| formula | case | method | remark | expansion (+) or contraction (−) of the 7–8 cation layer spacing relative to bulk (numbering starts at the face the polarization points toward) [%] |
|---|---|---|---|---|
| vacuum-separated HfO2 (101) slab containing 8 cation planes and constructed from the non-centrosymmetric orthorhombic structure (space group Pca2_1) | P ∥ c, 3 H2O(ads) per face, 36 Å² cell | r2SCAN+rVV10 | not checked against measurements; it may have no barrier to the lower form; only metastable | 3.6 |